Computed values

- AgLaOTe in #129, La monovacancy (V$_{\mathrm{La}}$): HSE06 hybrid DFT (0/1-) defect level above the top of the valence band 0.03 eV, (0/1-) defect level below the bottom of the conduction band 2.37 eV, (1-/2-) defect level above the top of the valence band 0.10 eV, (1-/2-) defect level below the bottom of the conduction band 2.30 eV, (2-/3-) defect level above the top of the valence band 0.23 eV, (2-/3-) defect level below the bottom of the conduction band 2.17 eV
- Al$_2$Sr$_2$Ba in #36: r2SCAN+rVV10 average volume per atom 40.2 Å³ per atom
- Ag$_2$SrTe$_2$ in #164, (10$\bar{1}$1)-oriented surface, outermost layer Ag, subsurface Te, from the bulk band edges: r2SCAN+rVV10 conduction band minimum below the vacuum level 3.12 eV
- InPd$_5$As in #123, (112)-oriented surface, outermost layer 2 Pd, subsurface PdInAs: r2SCAN meta-GGA vacuum work function 4.73 eV
- kyawthuite (bismuth antimonate), Pb-for-Bi substitution (Pb$_{\mathrm{Bi}}$): r2SCAN with HSE06 band edges number of unpaired electrons per defect of charge +1 0.00, number of unpaired electrons per defect of charge 0 1, number of unpaired electrons per defect of charge -1 0.00
- monoclinic GaAlO3 in C2/m, neutral O vacancy, site 4i at 0.5 0 0.24, O-rich: r2SCAN meta-GGA formation energy before relaxation 5.47 eV, Δμ$_{tot}$ 0.0 Bohr magnetons
- LaMgFe2Al7 in Pbam, (110) surface, ending in Al over MgFeAl: r2SCAN meta-GGA vacuum work function 3.71 eV
- InNi$_2$Nd$_2$ in #127, (110)-oriented surface, outermost layer Nd, subsurface 2 In: r2SCAN meta-GGA vacuum work function 3.18 eV
- SnAl$_4$Se$_7$ in #7, antisite Al on the Sn sublattice (Al$_{\mathrm{Sn}}$): r2SCAN+rVV10 with HSE06 band edges E$_{ZPL}$ (hole capture, initial charge -1) 2.14 eV, lattice relaxation energy for hole capture by the -1 charge state 1.03 eV, average phonon energy for hole capture in charge state -1 23 meV, lower limit of the Huang-Rhys parameter for hole capture at q = -1 44.6, classical activation energy for non-radiative capture of a hole by the defect with charge -1 0.30 eV, emission maximum assuming radiative hole capture by a center of charge -1 1.11 eV
- YAG (Y3Al5O12) in Ia-3d, (100) surface, ending in half a plane of YAl over 2 O, from the bulk band edges: r2SCAN meta-GGA conduction band minimum below the vacuum level 1.79 eV
- HfS$_{1.481}$Te$_{0.519}$ in #164, random solid solution: HSE06 hybrid DFT band gap from the valence band maximum to the conduction band edge at M 1.16 eV, energy gap E$_g$ from the VBM to the CB valley at k ≈ (0, 0.29, 0.26) 1.32 eV
- zircon-type ytterbium vanadate, (110)-oriented surface, outermost layer 2 O, subsurface YbV: r2SCAN meta-GGA μ$_{loc}$ (topmost Yb atoms) 0.91 Bohr magnetons
- BeZnSi2P4 in I-4, Li on Zn's site: DD-RSH-CAM (0/1-) defect level above the top of the valence band 0.07 eV, (0/1-) defect level below the bottom of the conduction band 1.94 eV
- dolomite (calcium magnesium dicarbonate), electron self-trapping: r2SCAN meta-GGA trapping energy E$_{trap}$ 1.54 eV, E$_c$ − E$_t$ 4.09 eV, energy cost of the lattice distortion 2.55 eV, hopping energy barrier E$_{hop}$ 0.86 eV
- SrAl2Se4 in Cccm, Li on Sr's site: r2SCAN+rVV10 with HSE06 band edges (remark: further charges may be stable) number of unpaired electrons per defect of charge 0 1, number of unpaired electrons per defect of charge -1 0.00
- ordered CdSe$_{0.75}$S$_{0.25}$ in #31, S monovacancy (V$_{\mathrm{S}}$), growth conditions giving the lowest defect formation energy: r2SCAN+rVV10 with HSE06 band edges (remark: further charges may be stable) defect formation enthalpy with the Fermi energy at midgap 1.15 eV